optB88-vdW//rev-vdW-DF2 gives H2 adsorbed on (0001)-oriented Ru precovered with ethylbenzene at 1.3 × 10¹⁴ molecules/cm² (1.59 nm² cell, PhEt: ethylbenzene) (remark: the same calculation in rev-vdW-DF2 missed its lab check on clean surfaces; it may split as it lands; the clean surface's cell may differ in width) a ΔΔE_ads vs. clean surface (positive = weaker binding) of 0.04 eV.
optB88-vdW//rev-vdW-DF2 predicts that Ir(211): cyclo[C(CH2CH3)(O)CHCHCHCH]* → cyclo[C(CH2CH3)(O)CHCCHCH]* + H* (remark: the same calculation in rev-vdW-DF2 missed its lab check) has a reaction barrier measured from the adsorbed reactant of 1.07 eV.
DD-PBE0 on HSE06 geometries predicts that an In vacancy in zinc-blende InP (charge -1, spin 1, about C2v symmetry) (remark: such values missed their lab check; a lower, rearranged state exists; the ground state is unsure; not corrected for spin contamination; values under 150 MHz may be the supercell's) has an electron spin dipole-dipole part of the fine-structure parameter D of -827 MHz and an unsigned ZFS E value (electron spin dipolar term only) of 117 MHz.
r2SCAN + a Boltzmann size-effect model predicts that Ru2Si (space group No. 62) ((011)-oriented single crystal, current direction [100], completely diffuse boundary scattering at the surfaces) (remark: not checked against measurements; its bulk resistivity comes from a calculation that missed its lab check) has a film resistivity ρ at t = 5 nm, T = 295 K of 79.8 μΩ-cm, a film resistivity ρ at t = 10 nm, T = 295 K of 68.0 μΩ-cm and a film resistivity ρ at t = 20 nm, T = 295 K of 62.3 μΩ-cm.
DD-r2SCAN predicts that a substitutional Ni impurity in diamond-cubic Ge (space group No. 227) (spin magnetic moments of 2 and 1 μB in charge states 0 and -1, respectively) (remark: the spin is unsure) has a mass-weighted displacement ΔQ between charge states 0 and -1 of 3.32 amu^½ Å and a maximum ionic displacement between the 0 and -1 charge states of 0.17 angstrom.
r2SCAN-D4//PBE0-D3(BJ) gives the gas-phase reaction SnCl4 + NH3 → SnCl3(NH2) + HCl (remark: not checked against measurements; the saddle lies below the separated products; the barrier from the reactants' complex may be much higher) a one-step activation enthalpy at 298 K relative to the separated reactants of 47.8 kJ mol⁻¹.
r2SCAN molecular dynamics predicts that one impact of a neutral 35 eV Ar atom on Si(100)-2×1 fully covered by F-Si-Si-F dimers (incident along the normal, on a line that passes 1.31 Å from Si 2.5 Å below the top and 0.63 Å from Si 3.9 Å below the top, slab at 0 K, depths below the host's highest atom, negative above it) (remark: one trajectory, not a mean) has an Ek(slab) after 31.4 fs of 0.74 eV, an Ek(slab) after 36.7 fs of 0.77 eV, an Ek(slab) after 59.6 fs of 9.96 eV, an Ek(slab) after 69.5 fs of 18.40 eV, an Ek(slab) after 237.8 fs of 6.93 eV and an Ek(slab) after 360.8 fs of 8.07 eV.
LDA on r2SCAN+rVV10 geometries gives a free-standing (011) film of 8 cation layers cut from polar orthorhombic (Pca21) ZrO2 (polar axis c, with 2 × (OH⁻ added on the positive face and H⁺ added on the negative face) per 38 Å² cell) (remark: not checked against measurements; includes the effect of the field from its faces' net charge; rough, as the bare film leaves this phase) an energy of reaction of the pristine film with H2O, per charge pair formed on its faces (negative if exothermic) of -1.220 eV.
RPBE on rescaled r2SCAN geometries gives a free-standing 1.16 nm diameter [110] nanowire of ScAl3 (space group No. 221) (36 atoms/cell, cell formula Al27Sc9, 300 K, I ∥ wire axis) (remark: not checked against measurements) a ballistic conductance at E − EF = -0.2 eV of 6.37 G₀, a ballistic conductance at E − EF = -0.1 eV of 5.41 G₀, a ballistic conductance at E − EF = +0.1 eV of 4.35 G₀ and a ballistic conductance at E − EF = +0.2 eV of 3.52 G₀.
optB88-vdW//rev-vdW-DF2 gives the decomposition of chemisorbed or physisorbed Al(C2H5)3F to surface-bound Al(C2H5)3 and F on Al/Rh-terminated RhAl(110) (remark: the same calculation in rev-vdW-DF2 missed its lab check; a bond is so stretched that an adsorbate may be little more than its pieces) a reaction barrier measured from the adsorbed reactant of 0.42 eV.
HSE06 gives V_Ga-mediated Si_Ga diffusion in 3C-GaP (path: the lowest for long-range travel, charge -2) (remark: not checked against measurements) a migration energy ΔEm of 2.63 eV, a migration volume (positive if pressure raises the barrier) of -2.1 Å^3, a biaxial strain sensitivity of the activation energy for migration, (001) plane, tension positive, signed minimum over orientations of -45 meV/%, a highest slope of migration energy vs. tensile biaxial strain in the (001) plane among hop orientations of 130 meV/%, a lower limit over orientations of the slope of hopping barrier versus tensile strain, uniaxial loading along [110] of -30 meV/% and a (∂Em/∂ε)_max over orientations, uniaxial stress along [110], tension positive of 70 meV/%.
PBEsol gives CaGeO3 perovskite (space group No. 62) a static dielectric constant κ (at 0 K) of 19.5.
ωB97M-V//ωB97X-D3(BJ) predicts that gaseous Si(NH2)(NMe2)2 (name: amidobis(dimethylamido)silicon) has a Si(3p) character of the attached electron's orbital at the anion's equilibrium geometry of 43 %, a N(2p) character of the attached electron's orbital at the anion's equilibrium geometry of 22 %, a Si(3s) character of the attached electron's orbital at the anion's equilibrium geometry of 20 %, a H(1s) character of the attached electron's orbital at the anion's equilibrium geometry of 7 % and an rms radius of the anion orbital holding the extra electron after geometry relaxation of 2.0 angstrom.
transition-state theory on r2SCAN+rVV10 predicts that an adsorbed Al monomer on clean NiSi(010) (Miller indices referred to the Pnma cell with shortest edge b) (remark: this method missed its lab check on barriers; the thin slab distorts; the surface is metastable, as it has a lower form) has a single-path hopping rate in the most favourable direction at 25 °C of 0.012 s⁻¹, a single-path hopping rate in the most favourable direction at 100 °C of 11 s⁻¹, a single-path hopping rate in the most favourable direction at 250 °C of 26000 s⁻¹ and a single-path hopping rate in the most favourable direction at 400 °C of 1.9e+06 s⁻¹.
transition-state theory on r2SCAN+rVV10 predicts that the reaction WCl5 → WCl4* + Cl* on bare Co(0001) surface (0.84 nm² slab cell, gas phase at 10 Pa) (remark: this method missed its lab check on sticking probabilities; its electronic state is in doubt; the product can fall back, so it assumes a further step that takes 1 s) has a log10 of the site-normalised net rate (s⁻¹) at 150 °C, parallel reactions not considered of 4.1, a log10 of the site-normalised net rate (s⁻¹) at 250 °C, parallel reactions not considered of 3.9, a log10 of the site-normalised net rate (s⁻¹) at 350 °C, parallel reactions not considered of 3.5 and a log10 of the site-normalised net rate (s⁻¹) at 450 °C, parallel reactions not considered of 3.1.
r2SCAN gives a Ga atom (bonded to 4 O at 1.84 to 1.88 Å) in amorphous InGaZnO4 quenched at 270 K/ps (defect-free, melt-quenched sample 4) (remark: such values missed their lab check; a learned potential made the glass; the sign means little, as η is near 1) a ⁷¹Ga quadrupolar coupling constant C_Q of 7.9 MHz and an EFG tensor asymmetry of 0.97.
PBE0-D3(BJ) gives the gas-phase reaction W(OMe)5 → WH(OMe)4 + HCHO an absolute value of the TS imaginary frequency of 867 cm⁻¹, a length of the C-H bond being cleaved at the first-order saddle point of 1.759 angstrom, a length of the W-O bond being cleaved at the first-order saddle point of 2.008 angstrom and a W-H distance of the forming bond at the TS of 1.812 angstrom.
RPBE//r2SCAN+rVV10 predicts that the etch step (*CH2)2(*O)SiF + HCl(g) → (*CH2)(*O)SiClF + *CH3 (HCl breaking the Si-C back bond; CH2 in place of two of the site's O neighbours) on hydroxylated α-cristobalite SiO2(101) surface with a single-silanol density of 4.9 OH/nm² (simulation cell with a 1.63 nm² cross-section parallel to the surface) (remark: r2SCAN+rVV10 missed its lab check on barriers) has an activation barrier relative to the adsorbed state of 1.99 eV, a TS energy relative to separated reactants of 1.83 eV and a reverse activation barrier, Ea,rev of 1.32 eV.
scalar-relativistic MP2 gives an isolated Ar⁰–Sn⁰ atom pair (head-on impact, CM-frame energies, lowest electronic state obtained) (remark: not checked against measurements) a turning-point distance for a collision energy of 1000 eV of 0.593 angstrom and a turning-point distance for a collision energy of 3000 eV of 0.3994 angstrom.
r2SCAN predicts that Cd2Ca (space group No. 74) (relaxed using the r2SCAN functional, a the shortest axis and c the longest) has a mean Fermi velocity vF of 7.04 ×10⁵ m/s.
HSE06-D3(BJ)//r2SCAN+rVV10 predicts that the reaction [C6H5N]H* + HfCl4 → [C6H5N]HfCl3* + HCl at a full inhibitor layer of aniline (bound by aniline + OH* → C6H6N* + H2O; 3.6 per nm²) on native cobalt oxide, modelled as wurtzite CoO(0001) with 5.7 bridging OH/nm² (cell footprint 1.40 nm²) (remark: not checked against measurements; other bonds change too) has a reaction energy including product desorption, relative to the separated reactants of 1.31 eV.
r2SCAN gives dissolved Zn in HfN (space group No. 225) (element-rich limits at μi = μi(pure element) or where a vacancy formation energy reaches zero, other compounds neglected) (remark: this method missed its lab check) a Hf-rich equilibrium activation enthalpy of diffusion via V_Hf, with its most stable site as the zero of energy of 4.64 eV, an equilibrium activation energy for diffusion by the N vacancy mechanism, relative to its most stable site (Hf-rich limit) of 4.03 eV, an equilibrium activation energy for diffusion by the Hf vacancy mechanism, relative to its most stable site (N-rich limit) of 3.76 eV and a N-rich equilibrium activation enthalpy of diffusion via V_N, with its most stable site as the zero of energy of 6.69 eV.
LAK on r2SCAN geometries gives an O atom (bonded to 4 In; to 3 In without the defect; 3.66 Å from the defect) at an O vacancy holding one H (charge -1; as H on metal; the missing O was bonded to 3 In; nearest metals In at 2.1 Å, In at 2.4 Å, In at 2.5 Å, In at 3.2 Å and In at 3.6 Å) in a-In2O3 (remark: such values missed their lab check; a learned potential made the glass; it may ionize in a larger cell; metals trap two of the electrons, and in HSE06 such forms are almost never as stable as charge +1; includes a lasting rearrangement of the glass) an oxygen-17 quadrupolar coupling C_Q of 2.00 MHz.
ωB97M-V/SMD//B3LYP-D4 predicts that Ge–O bond cleavage in Ge(OH)3-OSi(OH)3 (a cluster model of SiGe oxide) by H3PO4 in aqueous solution (with 3 extra explicit water molecules and 1 M etchant, via an associative route) (remark: this method missed its lab check) has a ΔEel(separated reactants → reactant complex) of -76.0 kJ mol⁻¹, an electronic energy of the first transition state (Ge-O bond formation) relative to the separated reactants of -56.2 kJ mol⁻¹, an Eel(INT1, adduct) − Eel(separated reactants) of -62.5 kJ mol⁻¹, a ΔE(TS2, H transfer) relative to separated reactants of -30.1 kJ mol⁻¹, an electronic energy of the adduct intermediate IM2 with respect to the separated reactants of -46.5 kJ mol⁻¹ and a third-step (Ge–O bond scission) transition-state electronic energy relative to the reactants at infinite separation of -44.2 kJ mol⁻¹.